When interstitial C at the Σ75 (3 -4 0)/(2 -11 10) 52.2° asymmetric grain boundary in CsCl-type RuAl (site ranked 89 of 125 by stability with a machine-learned interatomic potential (1 = most stable), 0.75 solute atoms/nm²) is calculated with PBEsol (remark: not checked against measurements), the impurity segregation energy measured from its most stable position in bulk RuAl (negative if trapped) is 0.57 eV.